DFT results

* Sr3In2P4 (space group Pnnm), temperature: 600, bands: hse06, carriers: electrons, doping: 19: strained cells' levels (r2SCAN, without spin-orbit coupling) electrons' deformation potential 2.6 eV
* Bi4O7 (space group P-1): r2SCAN+rVV10 density 9.30 g/cm³, energy above competing phases -10 meV/atom, cohesive energy 3.97 eV/atom
* Li3AuO3 (space group P4_2/mnm): DD-RSH-CAM with spin-orbit coupling calculated band gap 5.33 eV
* Zr5AlPb3 (space group P63/mcm): r2SCAN shear modulus 66 GPa, Young's modulus 165 GPa
* Mg6Se5S(10-10) slab (space group P31m): r2SCAN ionization potential 6.63 eV
* LaY2Mg2 (space group Cmcm): r2SCAN bulk modulus 37 GPa
* C14 TiZn2(10-12) slab: r2SCAN surface energy 1.84 J/m²
* NaSmSe2 (space group R-3m): r2SCAN lattice thermal conductivity in its best direction at 300 K by the Boltzmann equation in r2SCAN 4.10 W/(m K)
* kesterite copper zinc germanium sulfide (space group I-4), temperature: 300: r2SCAN lattice thermal conductivity in its best direction at 300 K by the Boltzmann equation in r2SCAN 8.26 W/(m K), mean lattice thermal conductivity with one isotope of each element at 300 K by the Boltzmann equation in r2SCAN 8.33 W/(m K), share of the heat-carrying phonons' scattering that is by four-phonon collisions at 300 K by the Boltzmann equation in r2SCAN 12.2 %, free path beyond which half of the heat is carried at 300 K by the Boltzmann equation in r2SCAN 154.5 nm, lattice thermal conductivity along a at 300 K by the Boltzmann equation in r2SCAN 8.26 W/(m K), lattice thermal conductivity along b at 300 K by the Boltzmann equation in r2SCAN 8.26 W/(m K)
* calciotantite (CaTa4O11): r2SCAN+rVV10 change of the mean refractive index with pressure -0.36 10⁻³ per GPa, largest stress-optic coefficient 22.82 per TPa, largest acousto-optic figure of merit for longitudinal sound 2.48 10⁻¹⁵ s³/kg, largest Brillouin figure n⁷p²/ρv 176 10⁻⁹ m² s/kg
* La3Al5O12 garnet: r2SCAN depth of absorption at 30.4 nm by TDDFT 19.8 nm, depth of absorption at 58.4 nm by TDDFT 7.9 nm, reflectance at 30.4 nm by TDDFT 1.7 %, reflectance at 58.4 nm by TDDFT 9 %
* NaZnSb (space group P4/nmm), (103) surface: r2SCAN surface energy 0.36 J/m²
* Ag2MnSiSe4(1 2 0) slab (space group Pmn2_1): r2SCAN surface energy 0.22 J/m²
* CaTeO3 (space group P21): Boltzmann equation in r2SCAN share of the lattice thermal conductivity that is tunnelling between modes at 300 K by the Boltzmann equation in r2SCAN 39.10 %, ratio of the best direction's lattice thermal conductivity to the worst's at 300 K by the Boltzmann equation in r2SCAN 1.96, lattice thermal conductivity in r2SCAN at 300 K in the worst direction 0.646 W/(m K), mean width of the phonons, as a share of their frequency, at 300 K by the Boltzmann equation in r2SCAN 6.29 %, mean lattice thermal conductivity at 300 K by the Boltzmann equation in r2SCAN 1.03 W/(m K)
* Cu2S3 (space group Fdd2): r2SCAN+rVV10 shear modulus 21 GPa, Young's modulus 54 GPa
* Nb2Mn3Ir (space group P6_3/mmc): r2SCAN bulk modulus 164 GPa
* Tb5BiTe5 (space group C2/m): r2SCAN+rVV10 energy of formation -1.58 eV per atom
* BaCdBi2(1 1 2) slab (space group I4/mmm): r2SCAN+rVV10 surface energy 0.68 J/m²
* Ge3As2P (space group C2/m): r2SCAN+rVV10, quasi-harmonic to first order mean linear thermal expansion from 300 to 1000 K by r2SCAN 6.9 10⁻⁶/K, thermal pressure coefficient at 300 K by r2SCAN 0.45 MPa/K, mean Grüneisen parameter at 300 K by r2SCAN 0.27, mean linear thermal expansion at 300 K by r2SCAN 6.6 10⁻⁶/K, thermal expansion along a at 300 K by r2SCAN 7.7 10⁻⁶/K, thermal expansion along b at 300 K by r2SCAN 6.0 10⁻⁶/K
* In3Se2S2 (space group C2/m): r2SCAN shear modulus 29 GPa, Young's modulus 73 GPa
* AcAu3 (space group P6_3/mmc): r2SCAN, from the Fermi surface mean plasma frequency 4.06 eV
* DyCoSn (space group Pnma): r2SCAN, with independent particles film's extinction coefficient k at 193 nm 2.16, film's refractive index n at 193 nm 1.55
* Mg3Ga2S6(10-10) slab (space group R3): r2SCAN+rVV10 surface energy 0.66 J/m²
* MgSiAsP (space group I2_12_12_1): r2SCAN+rVV10 largest coupling of a longitudinal thickness vibration 0.4 %, largest longitudinal piezoelectric strain coefficient 2.4 pC/N, largest longitudinal piezoelectric stress coefficient 0.22 C/m², largest transverse coefficient e31,f of a clamped film 0.28 C/m², largest longitudinal piezoelectric voltage coefficient 26.2 mV m/N, largest harvesting figure e31,f²/ε 0.8 GPa